First-principles data

We ran r2SCAN meta-GGA on a FeCoNi₄(1 1 0) slab (Pmm2, orthorhombic) (film thickness 6.0 Å) and found that its average nearest-neighbor distance ⟨dNN⟩ is 2.431 angstrom, its distance between the top and bottom atomic planes of the slab is 4.090 angstrom and its minimum distance between any two atoms is 2.410 angstrom.
We ran r2SCAN meta-GGA on a Cu₂P(1 1 1) slab (Fm3̄m, cubic) (film thickness 6.2 Å) and found that its average nearest-neighbor distance ⟨dNN⟩ is 2.284 angstrom, its distance between the top and bottom atomic planes of the slab is 3.909 angstrom and its minimum distance between any two atoms is 2.236 angstrom.